First-principles data

Task: estimate the M05-2X result for InAl3P3Sb (space group Amm2).
Answer: computed minimum vertical band gap 2.771 eV

Q: What does r2SCAN give for Sr2MoWO6 (space group P-1)?
A: The E_f is -2.6 eV/atom.

Q: What does r2SCAN give for Rb2PdF3Br (space group Amm2)?
A: The G_VRH is 9.87 GPa, the Young's modulus E in the Hill approximation is 25.62 GPa, the Poisson's ratio νH in the Hill approximation is 0.298, the polycrystalline longitudinal sound velocity is 2.805 km/s and the vt (polycrystal) is 1.506 km/s.

Task: estimate the LDA result for TaNbRu (space group Fmmm).
Answer: computed band gap 0.0 eV